First-principles data

Compound & Case & Theory & Result \\
\hline
gaseous VO2⁺ & singlet, cation of: vanadium dioxide & ωB97X-D3(BJ) & center-to-ligand V-O separation 1.531 Å; oxygen–vanadium–oxygen angle 106 deg \\
gaseous V(O)H & name: hydridooxovanadium & ωB97X-D3(BJ) & V–O distance 1.565 Å; V–H distance 1.733 Å; angle subtended at V by H and O 124 deg \\